{"compound": "a-GaZnO (Ga:Zn = 2:1)", "system": "metal with a share of the trapped electrons at an O vacancy (charge 0)", "method": "LAK on r2SCAN geometries", "remark": "such values missed their lab check; a learned potential made the glass; some sites include a lasting rearrangement of the glass", "zinc-67 quadrupolar coupling magnitude C_Q averaged across 9 sites where the atom is zinc [MHz]": 25.8, "smallest absolute ⁶⁷Zn quadrupole coupling constant C_Q among 9 sites occupied by Zn [MHz]": 7.2, "maximum magnitude of the ⁶⁷Zn quadrupolar coupling constant C_Q over 9 sites where that atom is Zn [MHz]": 51.1, "1σ width of the distribution of zinc-67 quadrupolar coupling (C_Q) magnitudes over 9 Zn sites [MHz]": 13.4, "average absolute value of e²qQ/h (C_Q) for ⁷¹Ga at 52 such sites occupied by gallium [MHz]": 22.5, "minimum absolute ⁷¹Ga quadrupolar coupling constant C_Q among 52 sites where that atom is Ga [MHz]": 11.5}
{"compound": "a-InGaZnO (In:Ga:Zn = 2:1:1)", "system": "metal atom (of those within 4 Å) whose 1s level changes most at an O vacancy (charge +2)", "method": "DFT-r2SCAN", "remark": "such values missed their lab check; a learned potential made the glass; some sites aren't minima in HSE06; most sites include a lasting rearrangement of the glass", "zinc-67 quadrupolar coupling magnitude C_Q averaged across 12 sites where the atom is zinc [MHz]": 32.9, "smallest absolute ⁶⁷Zn quadrupole coupling constant C_Q among 12 sites occupied by Zn [MHz]": 17.5, "maximum magnitude of the ⁶⁷Zn quadrupolar coupling constant C_Q over 12 sites where that atom is Zn [MHz]": 60.6, "1σ width of the distribution of zinc-67 quadrupolar coupling (C_Q) magnitudes over 12 Zn sites [MHz]": 14.0, "mean absolute value of C_Q(Zn-67) over the 3 sites bonded to 3 O [MHz]": 53.5, "mean absolute value of C_Q(Zn-67) over the 8 sites bonded to 4 O [MHz]": 26.8}
{"compound": "a-GaZnO (Ga:Zn = 1:1)", "system": "metal atom (of those within 4 Å) whose 1s level changes most at interstitial H (charge +1)", "method": "LAK on r2SCAN geometries", "remark": "such values missed their lab check; a learned potential made the glass; some sites include a lasting rearrangement of the glass", "zinc-67 quadrupolar coupling magnitude C_Q averaged across 14 sites where the atom is zinc [MHz]": 29.9, "smallest absolute ⁶⁷Zn quadrupole coupling constant C_Q among 14 sites occupied by Zn [MHz]": 12.4, "maximum magnitude of the ⁶⁷Zn quadrupolar coupling constant C_Q over 14 sites where that atom is Zn [MHz]": 50.7, "1σ width of the distribution of zinc-67 quadrupolar coupling (C_Q) magnitudes over 14 Zn sites [MHz]": 12.2, "average absolute value of e²qQ/h (C_Q) for ⁷¹Ga at 18 such sites occupied by gallium [MHz]": 16.2, "minimum absolute ⁷¹Ga quadrupolar coupling constant C_Q among 18 sites where that atom is Ga [MHz]": 4.7}
{"compound": "amorphous In-Ga-Zn oxide (In:Ga:Zn = 10:1:1)", "system": "metal atom (of those within 4 Å) whose 1s level changes most at an O vacancy (charge +2)", "method": "HSE06 on r2SCAN geometries", "remark": "such values missed their lab check; a learned potential made the glass; some sites aren't minima in HSE06; some sites include a lasting rearrangement of the glass", "zinc-67 quadrupolar coupling magnitude C_Q averaged across 5 sites where the atom is zinc [MHz]": 31.2, "smallest absolute ⁶⁷Zn quadrupole coupling constant C_Q among 5 sites occupied by Zn [MHz]": 22.2, "maximum magnitude of the ⁶⁷Zn quadrupolar coupling constant C_Q over 5 sites where that atom is Zn [MHz]": 50.9, "1σ width of the distribution of zinc-67 quadrupolar coupling (C_Q) magnitudes over 5 Zn sites [MHz]": 11.9}
{"compound": "a-InZnO (In:Zn = 1:2)", "system": "metal with a share of the trapped electrons at interstitial H (charge -1; with two electrons trapped on metals)", "method": "DFT-r2SCAN", "remark": "such values missed their lab check; a learned potential made the glass; most sites may ionize in a larger cell; most sites include a lasting rearrangement of the glass; most sites are probably less stable than at charge +1", "zinc-67 quadrupolar coupling magnitude C_Q averaged across 16 sites where the atom is zinc [MHz]": 19.5, "smallest absolute ⁶⁷Zn quadrupole coupling constant C_Q among 16 sites occupied by Zn [MHz]": 11.6, "maximum magnitude of the ⁶⁷Zn quadrupolar coupling constant C_Q over 16 sites where that atom is Zn [MHz]": 41.1, "1σ width of the distribution of zinc-67 quadrupolar coupling (C_Q) magnitudes over 16 Zn sites [MHz]": 7.0}
{"compound": "a-InGaZnO (In:Ga:Zn = 5:1:6)", "system": "nearest metal to an H on metal at interstitial H (charge -1)", "method": "DFT-r2SCAN", "remark": "such values missed their lab check; a learned potential made the glass; some sites include a lasting rearrangement of the glass; most sites probably have a lower form", "zinc-67 quadrupolar coupling magnitude C_Q averaged across 18 sites where the atom is zinc [MHz]": 19.8, "smallest absolute ⁶⁷Zn quadrupole coupling constant C_Q among 18 sites occupied by Zn [MHz]": 9.2, "maximum magnitude of the ⁶⁷Zn quadrupolar coupling constant C_Q over 18 sites where that atom is Zn [MHz]": 29.4, "1σ width of the distribution of zinc-67 quadrupolar coupling (C_Q) magnitudes over 18 Zn sites [MHz]": 6.5, "mean ⁶⁷Zn abs(C_Q), 14 sites bonded to 3 O and 1 H [MHz]": 20.6, "mean ⁶⁷Zn abs(C_Q), 4 sites bonded to 4 O and 1 H [MHz]": 16.9}